Computed values

Compound  Space group  Theory  Result
cubic ReMn₂Ga  No. 225  MACE-MPA-0 (machine-learned potential)  longitudinal acoustic velocity (polycrystalline average) 5.091 km s⁻¹; transverse sound velocity vt of the polycrystalline aggregate 2.369 km s⁻¹; ΘD (elastic) 336.9 K
tetragonal TiV₃Cr₈  No. 115  vdW-DF-C09  DOS within ~0.4 eV of EF 1.073 states/eV per atom